{"compound": "hexagonal La2O3", "space_group": "P-3m1, #164", "system": "Si_La center, charge 0, spin 1/2, about Cs symmetry, nucleus: La with 7 O at 2.33 to 2.84 Å, 3.8 Å from the atom with the most spin", "method": "PBEsol on HSE06 geometries", "remark": "this charge is never the stable one; probably depends on the cell's size", "Voronoi spin population of the atom [electrons]": 0.108}
{"compound": "In-Ga-Zn oxide (amorphous, 2:3:1 metal atomic ratio)", "system": "O atom (neighbours Ga at 1.92 Å (which has 4 O), Ga at 1.99 Å (5 O), In at 2.29 Å (5 O), In at 2.49 Å (5 O); 2.53 Å from the defect) at an O vacancy (charge +2; the missing O was bonded to 2 In and 2 Ga; nearest metals Ga at 2.1 Å, In at 2.3 Å, Ga at 2.4 Å, In at 2.7 Å and Ga at 3.3 Å)", "method": "HSE06 ΔSCF on r²SCAN geometries", "remark": "not checked against measurements; a learned potential made the glass; without the cell's charged background, about 0.2 eV higher per unit of positive charge", "ΔBE(O 1s) relative to the O mean in the defect-free film [eV]": 0.74}
{"compound": "the reaction Sc(acac)3* → Sc(acac)2* + acac* on Al/Sc-terminated Al3Sc(111) precovered with 10.3 Sc per nm²", "system": "2.03 nm² cell, acac: acetylacetonate", "method": "harmonic transition-state theory on optB88-vdW//rev-vdW-DF2", "remark": "the same calculation in rev-vdW-DF2 missed its lab check on clean surfaces' barriers; the saddle has no imaginary mode on a rigid slab; may be too fast, as any rise to the separated fragments isn't counted", "log10 of the probability of reaction per surface impingement from the gas at 300 °C": 0.0}
{"compound": "beta-Ga2O3", "space_group": "C2/m, #12", "system": "Zn_Ga center, on the Ga site with 4 O neighbours at a mean 1.84 Å, net spin 1 μB at charge 0 and 0 μB at charge -1, in a metastable form at charge -1", "method": "HISS", "remark": "such barriers missed their lab check, and real ones can be far lower", "Eb,n (classical, CC diagram, q = 0 before capture) [eV]": 0.82, "activation barrier for capture of an electron at charge 0, Marcus model [eV]": 0.95}
{"compound": "amorphous Ga-Zn-O with Ga:Zn = 5:1", "system": "Ga atom (bonded to 4 O at 1.79 to 1.89 Å) (the lower in coupling of 2 such), defect-free, quenched sample 3", "method": "r²SCAN", "remark": "such values missed their lab check; a learned potential made the glass", "C_Q (e²qQ/h) of ⁷¹Ga [MHz]": -25.4, "electric-field-gradient (EFG) asymmetry η": 0.71}
{"compound": "nitrogen on the oxygen site near the interface of a-Al2O3 on a-InGaZn4O7", "system": "6.4 Å into the amorphous InGaZn4O7 from interface 1, at a site bonded to 1 Ga + 1 In + 2 Zn", "method": "HSE06", "remark": "one site in one model; shallow levels aren't counted; a nearby site is lower; a lower state of another sort isn't counted; includes a wider rearrangement of the stack; a more oxidized form may be more stable", "stable defect charge at EF − EV = 0, with EV that of a-InGaZn4O7 [e]": 5, "equilibrium defect charge in the n-type limit, EF = EC of amorphous InGaZn4O7 [e]": -1}
{"compound": "4H-SiC(0001) with one OH on each top Si atom", "system": "reaction O-H* + WF6 → O-WF5* + HF (first ligand exchange), 0.98 nm² cell", "method": "transition-state theory on rev-vdW-DF2//r²SCAN+rVV10", "remark": "r2SCAN+rVV10 missed its lab check on barriers; a lower path may exist; on the hexagonally stacked one of this polytype's two terraces", "log10(k/s⁻¹) from the adsorbed state at 300 °C": 2.8, "log10(k/s⁻¹) from the adsorbed state at 400 °C": 3.9}
{"compound": "perovskite CaTiO3:Ba,Hf (6 Ba_Ca + 6 Hf_Ti per 8 f.u.)", "system": "one quasi-random cell, stress-free, space group P1, pseudocubic axes a ≤ b ≤ c", "method": "PBEsol on r²SCAN+rVV10 geometries", "remark": "not checked against measurements", "a-axis Born effective charge averaged over the O atoms [e]": -2.89, "mean Born charge of oxygen in the b direction [e]": -2.89, "mean Z*cc(O) [e]": -2.77}
{"compound": "amorphous In-Ga-O with In:Ga = 1:1", "system": "O atom (bonded to 1 In and 2 Ga; 2.77 Å from the defect) at an O vacancy with one H 3.7 Å away (charge -1; as H on metal; the missing O was bonded to 1 In and 2 Ga; the metals nearest to the vacant site are In at 1.5 Å, In at 2.0 Å, In at 2.4 Å, In at 3.3 Å and Ga at 3.3 Å)", "method": "HSE06 on r²SCAN geometries", "remark": "such values missed their lab check; a learned potential made the glass; it may ionize in a larger cell; metals trap two of the electrons, and in HSE06 such forms are almost never as stable as charge +1", "¹⁷O QCC (C_Q) [MHz]": 3.90}
{"compound": "ordered Ga0.5Al0.5Sb", "space_group": "P-4m2, #115", "system": "Zn_Al center, an ordered alloy", "method": "DD-RSH-CAM", "shortest Zn–Sb bond length, q = -1 [angstrom]": 2.64, "displacement of Zn from the lattice site in charge state -1 [angstrom]": 0.01}
{"compound": "clean 2×1-reconstructed Si(001) surface", "system": "band of the Ge-H stretch of GeH2 bonded to Ge (one mode per cell) at the reacting site after the step Ge2H6(g) → Ge2H5* + H* (at the two atoms of one dimer (bare Ge and bare Ge)), 2.4 nm² cell", "method": "GGA-PBEsol", "remark": "not checked against measurements; the product may have lower forms; rough, from few k-points", "IR intensity per cell summed over both in-plane directions [km/mol]": 84}
{"compound": "dissociation of adsorbed Ir(EtCp)(cyclo[CH2CHCHCHCHCH]) into adsorbed Ir(EtCp) and adsorbed cyclo[CH2CHCHCHCHCH] on iridium(100)", "method": "harmonic transition-state theory on r²SCAN+rVV10//rev-vdW-DF2", "remark": "the same calculation in rev-vdW-DF2 missed its lab check on barriers", "log₁₀(k_−1/s⁻¹), reverse step, per site with θ = 1 for each reacting adsorbate, T = 300 °C": -4.9}
{"compound": "the aqueous cleavage of the Si-O bond of SiF3-OSn(OH)3 (a cluster model of a silicate of Sn) by OH⁻", "system": "3 further explicit waters, etchant at 1 mol/L, associative path", "method": "ωB97M-V/C-PCM//B3LYP-D4", "remark": "this method missed its lab check; includes the metal's uptake of water; the metal may hold too few waters; forms with a further bridge, which can be much lower, were left out", "ΔG(separated reactants → reactant complex) at 25 °C [kJ/mol]": -125.7, "G_rel of the Si–O bond-forming, H-transfer transition state TS1 (25 °C, zero at separated reactants) [kJ/mol]": -98.3, "G(first intermediate, adduct) − G(separated reactants) at 25 °C [kJ/mol]": -118.6, "Gibbs energy ΔG at 25 °C of transition state 2 (2 hydrogen transfers) referenced to infinitely separated reactants [kJ/mol]": -85.7, "G(INT2, adduct) − G(separated reactants) at 25 °C [kJ/mol]": -114.5, "TS3 free energy referenced to the free reactants (Si-O bond making, 25 °C) [kJ/mol]": -99.3}
{"compound": "protonolysis reaction Al(C2H5)(OH)2(g) + H2O(g) → Al(OH)3(g) + C2H6(g)", "method": "PW6B95-D3(BJ)//ωB97X-D3(BJ)", "enthalpy change from reactants to products at 298 K [kJ/mol]": -141.2}
{"compound": "H diffusion along the Σ5 (210)[001] symmetric tilt grain boundary in fcc Cu", "method": "GGA-PBEsol", "remark": "the same calculation in r2SCAN missed its lab check", "Q ∥ [001] (incl. any defect formation) [eV]": 0.23, "Q ∥ [1-20] (incl. any defect formation) [eV]": 0.41, "change in diffusion activation energy from bulk to boundary (direction of lowest activation energy) [eV]": -0.18, "activation energy in the easiest direction minus the bulk value, plus the segregation energy [eV]": -0.44}
{"compound": "gaseous Cu(NEt2)", "system": "name: (diethylamido)copper", "method": "binary-encounter-Bethe (BEB) theory on G0W0 levels//ωB97X-D3(BJ)", "remark": "not checked against measurements", "peak electron-impact TICS [Å²]": 19.2, "electron energy E_max at peak ionization cross section [eV]": 80}
{"compound": "PtAl2", "space_group": "Fm-3m", "system": "Sc on Pt's site, rich limits set by the pure elements or spontaneous vacancies, ignoring other compounds", "method": "optB86b-vdW on r²SCAN geometries", "remark": "not checked against measurements", "Sc impurity formation energy in the Pt-rich limit, referenced to bulk Sc [eV]": 4.00, "Sc impurity formation energy in the Al-rich limit, referenced to bulk Sc [eV]": 1.34}
{"compound": "zincblende GaAs", "system": "Cu_Ga center, net spin 2 μB at charge 0 and 1 μB at charge -1", "expt.": "GaAs (F-43m): defect level above the valence band 0.44 eV (for Cu, deep acceptor), defect level above the valence band 0.156 eV (for Cu, acceptor, Cu on Ga site, Jahn-Teller distorted)", "method": "DD-r²SCAN", "ε(1−/0) − Ev [eV]": 0.27, "Ec − ε(1−/0) [eV]": 1.08}
{"compound": "clean AlN(10-10)", "system": "Cl atom (in Cl4Si2; bonded to Si, and to Al of the surface; one of 2 alike) of reacted Si2Cl6 (split into Cl4Si2 (on Al and N) and 2 × Cl (on Al)), coverage 1.08 per nm²", "method": "r²SCAN+rVV10", "remark": "other products may be lower", "d(Cl–Si) [angstrom]": 2.15, "d(Cl–Al_surf) [angstrom]": 2.36, "vertical position with respect to the top non-H surface atom prior to adsorption [angstrom]": 2.1}
{"compound": "surface reaction HCOOH* → HCO* + OH* on Ru(10-15) precovered with 1.8 (Cp)/nm²", "system": "1.69 nm² cell", "method": "optB88-vdW//rev-vdW-DF2", "remark": "the same calculation in rev-vdW-DF2 missed its lab check on clean surfaces' barriers", "activation barrier relative to the adsorbed reactant [eV]": 0.40, "ETS − E(separately adsorbed products) [eV]": 1.41}
{"compound": "reaction HCl* → Cl* + H* on Si-terminated MnP-type RhSi(011) (axes b < a < c) precovered with 15.2 F per nm²", "system": "1.58 nm² cell", "method": "RPBE//rev-vdW-DF2", "remark": "the layer has a lower arrangement that the search missed; the surface itself rearranges; the layer rearranges into a lower form than its reference; may include a further rebuilding of the surface; the layer is metastable; only an estimate, as no saddle converged; a reactant or product has no intact minimum", "ETS − E(gas-phase reactant) [eV]": 1.11, "ΔEa,app (covered − clean), with gas-phase reference states [eV]": 0.97}
{"compound": "zinc-blende GaP", "space_group": "F-43m", "system": "Y on Ga's site, neutral", "method": "PBEsol (partly with r²SCAN force constants) + T-matrix", "remark": "not checked against measurements; from a small supercell, whose images affect the defect strongly", "lowest resonance frequency of phonon scattering from scattering phase shifts, sharp and broad resonances alike [THz]": 1.7}
{"compound": "non-crystalline SiO2 carrying 4.1 OH per nm² of surface", "system": "C atom (in C3H9OSi; bonded to 3 H and Si) of the adsorbed product of the step O-H* + SiHMe(OEt)2 → O-SiHMe(OEt)* + EtOH, coverage 0.69 per nm²", "method": "PBEsol ΔSCF on r²SCAN+rVV10 geometries", "remark": "not checked against measurements; one small patch, and a learned potential made the glass; the surface is metastable, as it has a lower form; the product may have lower forms", "core-level C 1s binding-energy shift (relative to C bonded to 3 H and Si in gaseous SiHMe(OEt)2) [eV]": -0.08}
{"compound": "SiHI2 adsorbed on an IrSi(011) slab (axes b < a < c), Si-terminated and precovered with 7.6 Si per nm²", "system": "1.57 nm² cell", "method": "rev-vdW-DF2", "total net Bader charge summed over the adsorbate atoms [e]": -0.53, "adsorption-induced work function change [eV]": -0.14, "highest harmonic vibrational frequency of the adsorbate [cm-1]": 2133}
{"compound": "wurtzite GaN", "space_group": "P63mc, #186", "system": "nearest-neighbor Vac_N–As_N pair, net spin 1 μB at charge +2 and 0 μB at charge +1", "method": "HSE06", "remark": "one charge is never the lowest (negative U)", "ΔQ (+2/+1) [amu^½ Å]": 3.14, "largest shift in atomic position between the relaxed +2 and +1 charge states [angstrom]": 0.21}
{"compound": "SiH2(NHtBu)2 adsorbed on bare MgO(100)", "system": "coverage 0.71 per nm², intact", "method": "r²SCAN+rVV10", "min. d(N–Mg), adsorbate N to surface Mg [angstrom]": 2.39, "min. d(Si–O), adsorbate Si to surface O [angstrom]": 1.72, "maximum change in Si–H bond length upon adsorption [angstrom]": 0.086, "maximum change in Si–N bond length upon adsorption [angstrom]": 0.078, "maximum change in C–N bond length upon adsorption [angstrom]": 0.022}
{"compound": "gas-phase dissociative ionization e⁻ + PdCpF → PdCp + F⁺ + 2 e⁻", "method": "CCSD(T)//ωB97X-D3(BJ)", "remark": "not checked against measurements; a ground state's spin is unsure; a structure keeps a stray imaginary mode", "0 K thermochemical limit for the reaction [eV]": 21.12}
{"compound": "HfZrO4", "space_group": "P-1", "system": "K on Zr's site, an ordered alloy", "method": "r²SCAN with HSE06 band edges + a polaron self-interaction correction", "remark": "a charge may not be stable; the host's gap may be too narrow; the carriers probably lie mostly on the host's atoms", "ε(3−/2−) − Ev [eV]": 1.82, "Ec − ε(3−/2−) [eV]": 3.56}
{"compound": "a-GeSe2", "system": "reaction Ge-Se + H2O → Ge-OH + H-Se of one molecule with one Ge-Se bond, at one 2.39 Å bond picked as typical, with the attacked Ge bonded to 4 Se, and the leaving Se to 2 Ge at an angle of 78° to the bond", "method": "PBE0-D3(BJ) on r²SCAN+rVV10 geometries", "remark": "not checked against measurements; a learned potential made the glass", "pre-reactive complex energy relative to the separated reactants (free molecule and empty glass) [eV]": -0.38}
{"compound": "NbAs", "space_group": "I41md, #109", "system": "unsupported 2.95-nm-thick nanosheet with (001) faces, made, 20 atomic layers, unlike faces with the top one Nb-terminated, with 8.3 F atoms/nm² adsorbed in an ordered layer on the top face, 300 K, current along the more conductive in-plane <100> axis", "method": "PBEsol on rescaled r²SCAN geometries", "remark": "not checked against measurements", "width-normalized ballistic conductance at ΔEF = -0.2 eV [G₀/nm]": 14.2, "width-normalized ballistic conductance at ΔEF = -0.1 eV [G₀/nm]": 12.3, "width-normalized ballistic conductance at ΔEF = +0.1 eV [G₀/nm]": 6.25, "width-normalized ballistic conductance at ΔEF = +0.2 eV [G₀/nm]": 6.25}
{"compound": "bare bixbyite In2O3(111)", "system": "C atom (bonded to N and 2 C) of intact adsorbed aniline, coverage 0.56 per nm²", "method": "HSE06 ΔSCF on r²SCAN+rVV10 geometries", "remark": "not checked against measurements", "C 1s core-level shift relative to C bonded to N and 2 C in gas-phase aniline [eV]": 0.47}
{"compound": "baddeleyite-type HfO2", "system": "nearest-neighbor Li_i–Ba_Hf pair, charge 0, spin 1/2, about C1 symmetry, nucleus: Ba with 8 O at 2.37 to 3.21 Å, part of the defect, 4.41 Å from the atom with the most spin", "method": "r²SCAN on HSE06 geometries", "remark": "this charge is never the stable one; the isotropic part lacks core polarization", "isotropic ¹³⁷Ba hyperfine coupling a [MHz]": 53.2, "anisotropic ¹³⁷Ba hyperfine parameter b (A∥ = a + 2b) [MHz]": 18.9}